Calculated properties

PBEsol gives a MAX-phase Ti2GaC(11-20) slab (7.6 Å thin film) a work function Φ of 3.17 eV.